| Crystal | Symmetry | Case | Theory | Cell volume per atom [Å³/atom] |
|---|---|---|---|---|
| ordered In₀.₅Ga₀.₅P₀.₂₅As₀.₇₅ | R3m, no. 160 | - | optB88-vdW | 26.3 |
| Co2Ni3Si10 | R-3m | -1.6% biaxial strain in the (0001) plane | DFT (PBEsol) | 12.5 |
| MgAg₂ | Fd-3m, no. 227 | - | EAM (force field) | 19.5 |
| CoInNi | P3m1, no. 156 | - | vdW-DF-cx | 14.3 |